[TASK] In₂GaAl₂As₅ (space group I4̄m2, no. 119), on the lattice of In2GaAl2P5: calculated band gap = 2.07 eV